First-principles data

monoclinic ScLuO₃ (C2/m, No. 12), (0 0 1) surface plane, thickness t = 11.7 Å
functional: GGA-PBEsol
electron affinity: 2.23 eV

rhombohedral In₃GaP₄ (R3m, No. 160), point defect Se_P (site 2 of 4), x_Se = 6.25%
functional: r²SCAN
lattice constant a: 4.130 Å
lattice constant c: 40.22 Å
mean distance from the doped site to its 4 nearest neighbours: 2.662 Å
change in volume per atom: 1.726 %